DFT results

- monoclinic MgZnBe2Te4 (space group Pc, No. 7): r2SCAN net magnetic moment μ 0.00 μB/atom
- Zr3O (space group P63/mcm): r2SCAN D_calc 6.56 g/cm^3, formation energy ΔEcp relative to the most competing phases 79 meV/atom, cohesive energy Ec 6.42 eV/atom, Fermi-level density of states 0.56 per eV per atom
- rhombohedral Ba6Os2ON6 (space group R-3, No. 148): r2SCAN cell volume per atom 21.8 Å³/atom
- tetragonal BaTiSb2 (space group I-42d, No. 122): HSE06+D3 calculated VBM–CBM gap 0.20 eV